{"formula": "MgMn5Ti(PO4)6", "sg": "P1", "xc": "r2SCAN+U", "minimum P–O interatomic distance [Å]": 1.49, "minimum Ti–O interatomic distance [Å]": 1.86, "minimum Mn–O interatomic distance [Å]": 1.87, "minimum Mg–O interatomic distance [Å]": 2.02}
{"formula": "Li4Mn3O7", "sg": "P-1", "xc": "r2SCAN+U", "minimum Mn–O interatomic distance [Å]": 1.90, "minimum Li–O interatomic distance [Å]": 2.00}
{"formula": "LiPaAt6", "sg": "C2", "xc": "r2SCAN+rVV10", "minimum Li–At interatomic distance [Å]": 2.91, "minimum Pa–At interatomic distance [Å]": 3.01}
{"formula": "HgS", "sg": "Pm-3n", "xc": "r2SCAN+rVV10", "minimum Hg–S interatomic distance [Å]": 2.57}
{"formula": "Al2S3", "sg": "C2/m", "xc": "r2SCAN meta-GGA", "minimum Al–S interatomic distance [Å]": 2.35}
{"formula": "MnIr3Zn2", "sg": "Cmmm", "xc": "r2SCAN meta-GGA", "minimum Mn–Ir interatomic distance [Å]": 2.57, "minimum Ir–Zn interatomic distance [Å]": 2.59}
{"formula": "Tl2UPuS4", "sg": "P2/m", "xc": "r2SCAN+rVV10", "minimum U–S interatomic distance [Å]": 2.79, "minimum Pu–S interatomic distance [Å]": 2.80, "minimum Tl–S interatomic distance [Å]": 3.23}
{"formula": "MgZrPtGa", "sg": "F-43m", "xc": "r2SCAN meta-GGA", "minimum Mg–Pt interatomic distance [Å]": 2.84, "minimum Zr–Ga interatomic distance [Å]": 2.84, "minimum Zr–Pt interatomic distance [Å]": 2.84}
{"formula": "Ba2PuZrO6", "sg": "Fm-3m", "xc": "r2SCAN meta-GGA", "minimum Zr–O interatomic distance [Å]": 2.10, "minimum Pu–O interatomic distance [Å]": 2.20, "minimum Ba–O interatomic distance [Å]": 3.04}
{"formula": "RbAgHfTeSeS", "sg": "P2_1/m", "xc": "r2SCAN+rVV10", "minimum Hf–S interatomic distance [Å]": 2.57, "minimum Ag–Se interatomic distance [Å]": 2.62, "minimum Ag–Te interatomic distance [Å]": 2.83, "minimum Rb–S interatomic distance [Å]": 3.34}
{"formula": "LaMnInTe3", "sg": "Cmcm", "xc": "r2SCAN+rVV10", "minimum Mn–Te interatomic distance [Å]": 2.70, "minimum La–Te interatomic distance [Å]": 3.21, "minimum In–Te interatomic distance [Å]": 3.47}
{"formula": "Pr3Si2", "sg": "P4/mbm", "xc": "r2SCAN meta-GGA", "nearest-neighbour Si–Si distance [Å]": 2.44, "minimum Pr–Si interatomic distance [Å]": 3.19}
{"formula": "copper selenite (CuSeO3)", "sg": "C2/m", "xc": "r2SCAN+U+rVV10", "minimum Se–O interatomic distance [Å]": 1.70, "minimum Cu–O interatomic distance [Å]": 1.93}
{"formula": "Hf2MoO4(PO4)2", "sg": "Pbcn", "xc": "r2SCAN meta-GGA", "minimum P–O interatomic distance [Å]": 1.52, "minimum Mo–O interatomic distance [Å]": 1.76, "minimum Hf–O interatomic distance [Å]": 2.01}
{"formula": "rubidium tetraselenotungstate (Rb2WSe4)", "sg": "Pnma", "xc": "r2SCAN+rVV10", "minimum W–Se interatomic distance [Å]": 2.31, "minimum Rb–Se interatomic distance [Å]": 3.38}
{"formula": "CrV2S6", "sg": "P2/c", "xc": "r2SCAN+rVV10", "minimum V–S interatomic distance [Å]": 2.22, "minimum Cr–S interatomic distance [Å]": 2.36}
{"formula": "TiNi4Zn3", "sg": "Pmma", "xc": "r2SCAN meta-GGA", "minimum Ni–Zn interatomic distance [Å]": 2.48, "minimum Ti–Ni interatomic distance [Å]": 2.53}
{"formula": "Mg2Pt3Si", "sg": "R-3m", "xc": "r2SCAN meta-GGA", "minimum Pt–Si interatomic distance [Å]": 2.45, "minimum Mg–Pt interatomic distance [Å]": 2.81}
{"formula": "KI4Br", "sg": "P-1", "xc": "r2SCAN+rVV10", "nearest-neighbour I–I distance [Å]": 2.80, "minimum I–Br interatomic distance [Å]": 2.84, "minimum K–Br interatomic distance [Å]": 3.24}
{"formula": "Rh2Zn2Al7", "sg": "C2/m", "xc": "r2SCAN meta-GGA", "minimum Rh–Al interatomic distance [Å]": 2.43, "minimum Zn–Al interatomic distance [Å]": 2.67}
{"formula": "Rb3ErBi2S6", "sg": "C2/m", "xc": "r2SCAN+rVV10", "minimum Er–S interatomic distance [Å]": 2.74, "minimum Bi–S interatomic distance [Å]": 2.84, "minimum Rb–S interatomic distance [Å]": 3.27}
{"formula": "Y3Mg2Au4", "sg": "Amm2", "xc": "r2SCAN meta-GGA", "minimum Mg–Au interatomic distance [Å]": 2.69, "nearest-neighbour Au–Au distance [Å]": 2.97, "minimum Y–Au interatomic distance [Å]": 3.05}
{"formula": "Sc12ZnAl3", "sg": "P4/mmm", "xc": "r2SCAN meta-GGA", "nearest-neighbour Sc–Sc distance [Å]": 3.11, "minimum Sc–Zn interatomic distance [Å]": 3.11, "minimum Sc–Al interatomic distance [Å]": 3.12}
{"formula": "CsMgAsO4", "sg": "R-3", "xc": "r2SCAN meta-GGA", "minimum As–O interatomic distance [Å]": 1.67, "minimum Mg–O interatomic distance [Å]": 2.08, "minimum Cs–O interatomic distance [Å]": 2.98}